DFT-r2SCAN run on C3Gd2Mo2 (No. 12) finished: color coordinate L* = 72, a* (CIELAB colour) = 3, b* coordinate in CIELAB colour space = 4, CIELAB chroma = 5